DFT results

We ran rev-vdW-DF2 on IrCp(CO)2 adsorbed on Ir(211) precovered with 1.6 (Cp) per nm² (A = 1.82 nm²) and found that its q_ads (Bader) is -0.38 e, its ΔWF on adsorption is 0.21 eV and its highest harmonic vibrational frequency of the adsorbate is 3138 cm⁻¹.